Simulation summary

At the r2SCAN level, V substituting for Cd (site 4 of 4) in Cd4HgSeTe4 (Cm) (1 in 12) (remark: doubtful: the moment doesn't fit the electron count, so bands are partly filled on this k-mesh) shows a total spin moment per cell of 2.778 μ_B and a largest local spin magnetic moment μ_spin of 2.564 μ_B.